When CsK3S2 (P-4m2) is calculated with HSE06, the theoretical band-gap energy is 2.9 eV.
We ran DD-RSH-CAM on C7H3ClN2O2 (P-1) ((001) biaxial strain, ε = +0.75%) and found that its theoretical band-gap energy is 5.8 eV.
We ran sX-LDA on FeO4 (I-42m) (in the RuO4 lattice) and found that its theoretical band-gap energy is 1.5 eV.
We ran r2SCAN on TiCu2Al (Pm-3m) and found that its theoretical band-gap energy is 0.0 eV.
We ran HSE06 on K2AuCuTe2 (C2/m) and found that its theoretical band-gap energy is 2.0 eV.
We ran GW (G0W0 from PBE) on HfZrO2Se2 (Pmm2) and found that its theoretical band-gap energy is 1.6 eV.
We ran LDA on C4H8N3O4P (P1) (P = 1.5 GPa) and found that its theoretical band-gap energy is 3.3 eV.
When MnP-type PdSn (+1.5% [100] uniaxial strain, lateral dimensions fixed) is calculated with PBEsol, the theoretical band-gap energy is 0.0 eV. Experimentally, unstrained PdSn (B31, Pnma) has a band gap of 0 eV (a metal, no gap).